DFT results

According to DFT-PBEsol, S hopping between interstitial positions in quartz-type germanium dioxide (path: the lowest for long-range travel along one line, charge 0) (remark: a rival form or path lies close; not checked against measurements) has a lowest principal value of the migration dipole tensor, P<sub>saddle</sub> − ⟨P<sub>ground</sub>⟩ with the ground state averaged over its orientations (positive when it dilates the lattice) of -3.7 eV, a ΔP<sub>2</sub> (ΔP<sub>1</sub> ≤ ΔP<sub>2</sub> ≤ ΔP<sub>3</sub>), principal values of the saddle-point elastic dipole minus the orientation-averaged ground-state dipole, positive = expansive of -1.7 eV and a largest eigenvalue of ΔP<sub>ij</sub> = P<sub>ij</sub>(saddle) − ⟨P<sub>ij</sub>(ground state)⟩ averaged over orientations (positive for lattice expansion) of 5.5 eV.